Calculated properties

When a CuInP2S6-type monolayer of CuInP2S6 (at -1% biaxial strain, in a form with the mobile ion in the middle plane, moved towards the other metal, on the polar form's lattice) is calculated with r2SCAN+rVV10 (remark: not checked against measurements), the energy relative to the polar form is 212.10 meV per 10-atom cell.